DFT results

At the the study of a defect (r2SCAN, against HSE06's band edges) level, K substituting for Bi in LuBi3O6 (space group R-3) shows a mid-gap defect formation energy in the most favourable chemical-potential limit of -0.40 eV.
According to the study of a defect (r2SCAN, against HSE06's band edges), Cr on Mo's site in Cu2MoO4 (space group Fddd) has a mid-gap defect formation energy in the most favourable chemical-potential limit of 1.13 eV.